When Ti5MoC3N3 [P3m1] is calculated with SG4, the computed band gap E$_{g}$ is 0.0 eV. When CaSr$_{3}$S$_{4}$ [P4/mmm] (+3% biaxial strain in the (100) plane) is calculated with DD-RSH-CAM, the computed band gap E$_{g}$ is 4.2 eV. When Cs$_{5}$CuAs$_{2}$ [R$\bar{3}$m] is calculated with DD-RSH-CAM, the computed band gap E$_{g}$ is 1.7 eV. We ran AM05 on Pd5PtCu2 [I4/mmm] and found that its computed band gap E$_{g}$ is 0.0 eV. When Ba$_{3}$Sb$_{2}$O$_{8}$ [R$\bar{3}$m] (-1.2% biaxial strain in the (0001) plane) is calculated with PBEsol+D3, the computed band gap E$_{g}$ is 2.8 eV. We ran HSE06 on MoZn2Al [P4/mmm] (+3% shear strain between [100] and [001]) and found that its computed band gap E$_{g}$ is 0.0 eV. We ran PBEsol on TiAl3-type NbGa$_{3}$ (+1.6% uniaxial strain along [001], other dimensions held) and found that its computed band gap E$_{g}$ is 0.0 eV. We ran DD-r2SCANH on KRbCdFCl3 [Imm2] and found that its computed band gap E$_{g}$ is 7.2 eV. When CsNa2CuO2 [I4/mmm] is calculated with optB88-vdW, the computed band gap E$_{g}$ is 2.0 eV. We ran PBEsol on Li$_{3}$Ta$_{2}$NbO$_{9}$ [Cmmm] and found that its computed band gap E$_{g}$ is 2.0 eV. When KBiSSe [R3m] is calculated with SCAN, the computed band gap E$_{g}$ is 1.5 eV. We ran HISS+SOC on zirconium trisulfide [P2$_{1}$/m] (-1.5% uniaxial strain along [010]) and found that its computed band gap E$_{g}$ is 2.2 eV. In experiments on unstrained ZrS3 (monoclinic, P21/m), the optical gap is 2.17 eV (single crystal, optical transmission). We ran HSE06 on AlGa$_{3}$P$_{3}$As [Pm] and found that its computed band gap E$_{g}$ is 2.0 eV. When ZrAuAl [P6$_{3}$/mmc] (+3% uniaxial strain along [11-20], other dimensions held) is calculated with HSEsol, the computed band gap E$_{g}$ is 0.0 eV. We ran HSE06 on Ti3GeN2 [P63/mmc] and found that its computed band gap E$_{g}$ is 0.0 eV. We ran LDA on MoCu$_{2}$ [Fd$\bar{3}$m] (on the lattice of MoNi2) and found that its computed band gap E$_{g}$ is 0.0 eV. When AgSiAs [R3m] is calculated with LDA, the computed band gap E$_{g}$ is 0.6 eV. When CuRh$_{3}$Al$_{4}$ [Pmmm] is calculated with HSE06, the computed band gap E$_{g}$ is 0.0 eV. When KRbLaYTe3S [Pm] is calculated with r²SCAN, the computed band gap E$_{g}$ is 1.9 eV. We ran r2SCAN+rVV10 on Ge$_{9}$C [R3m] (+1.6% uniaxial strain along [0001], other dimensions held) and found that its computed band gap E$_{g}$ is 0.0 eV. When Sn2Ge5Si [P3m1] is calculated with HSEsol, the computed band gap E$_{g}$ is 0.0 eV. We ran r2SCAN+rVV10 on Ti$_{3}$Te$_{4}$ [R$\bar{3}$m] and found that its computed band gap E$_{g}$ is 0.0 eV. When Al$_{4}$P$_{2}$AsSb [Amm2] (+1.5% biaxial strain in the (001) plane, other dimensions held) is calculated with HSE06, the computed band gap E$_{g}$ is 1.2 eV. When Ti$_{3}$Ta$_{2}$NbW$_{3}$Al$_{3}$ [Imm2] is calculated with PBEsol, the computed band gap E$_{g}$ is 0.0 eV. We ran DD-RSH-CAM on aluminium vanadate [Fd$\bar{3}$m] and found that its computed band gap E$_{g}$ is 6.0 eV. We ran HSE06 on triclinic BeAg2SnTe3Se [P1] and found that its computed band gap E$_{g}$ is 1.2 eV. We ran HSE06 on Ga4AlAs2Bi3 [Imm2] (on the lattice of Ga4AlAs2Sb3) and found that its computed band gap E$_{g}$ is 0.0 eV. When LaLuAg$_{2}$O$_{2}$ [Imma] is calculated with HSE06, the computed band gap E$_{g}$ is 0.0 eV. We ran DD-RSH-CAM on CaCdOS [P6$_{3}$mc] and found that its computed band gap E$_{g}$ is 3.6 eV. When delafossite cuprous aluminate [R$\bar{3}$m] is calculated with PBEsol+DMFT, the computed band gap E$_{g}$ is 4.0 eV. We ran LDA on V$_{2}$Ni$_{4}$Al$_{3}$Ga$_{3}$ [I4/mmm] and found that its computed band gap E$_{g}$ is 0.0 eV. When Ru$_{10}$SiGe [C2/m] is calculated with HSE06, the computed band gap E$_{g}$ is 0.0 eV.